{"compound": "beta-Ga2O3", "system": "point defect C_O, threefold O site bonded to two tetrahedral Ga, defect charge -1, open shell with 1 unpaired electron", "method": "PBEsol", "distance from C to Ga (the 2 nearest Ga) [Å]": 1.87, "stretching force constant between C and Ga (the 2 nearest Ga) [eV/Å²]": 16.5, "distance from C to Ga (the 3rd nearest Ga) [Å]": 1.90, "stretching force constant between C and Ga (the 3rd nearest Ga) [eV/Å²]": 14.7}